compound; system; functional; remark; C_Q (e²qQ/h) of ¹⁷O [MHz]
underdense amorphous InGaZnO₄ of density 5.24 g/cm³; "O atom (bonded to 2 In, 1 Ga and 1 Zn; 2.65 Å from the defect) at an O vacancy holding one H (charge -1; as H on metal; the missing O was bonded to 2 In and 2 Zn; nearest metals In at 1.7 Å, Zn at 1.8 Å, In at 2.1 Å, Zn at 2.3 Å and Ga at 3.4 Å)"; HSE06 on r²SCAN geometries; "such values missed their lab check; a learned potential made the glass; it may ionize in a larger cell; metals trap two of the electrons, and in HSE06 such forms are almost never as stable as charge +1; the sign means little, as η is near 1"; -2.14